Calculated properties

compound	system	functional	remark	result
zinc blende AlN with Mg on 4.17% of the cation sites and Si on 4.17% of the cation sites	stress-free, one quasi-random Al44Mg2Si2N48 cell	r²SCAN+rVV10	-	mean atomic charge of Al from Bader analysis 2.49 e; mean atomic charge of Si from Bader analysis 3.14 e; mean atomic charge of Mg from Bader analysis 1.69 e; mean atomic charge of N from Bader analysis -2.49 e
gas-phase dissociation VCl3(OEt) → VCl2(OEt) + Cl	-	PBE0-D3(BJ)//ωB97X-D3(BJ)	not checked against measurements	BDE at 0 K 3.12 eV